Calculations on Sn₂FeMgO₆ in P1 (absolute temperature 600 K) with r²SCAN+U yield a heat-carrier mean free path (median) of 29 nm, a median heat-carrier speed of 3.3 km s⁻¹ and a median relaxation time of heat-carrying phonons of 7.1 ps. Calculations on sulvanite Cu3NbTe4 in P-43m (at 300 K) with r²SCAN+rVV10 yield a heat-carrier mean free path (median) of 84 nm, a median heat-carrier speed of 1.7 km s⁻¹ and a median relaxation time of heat-carrying phonons of 52 ps.